Simulation summary

We ran r²SCAN on substitutional B next to substitutional Ge in diamond cubic Si (charge -1, C3v symmetry) and found that its ⟨d(B–Si)⟩ (defect B, 3 neighbors, 64-site cell, 1 k-point) is 2.083 Å and its total spin magnetic moment is 0 Bohr magnetons.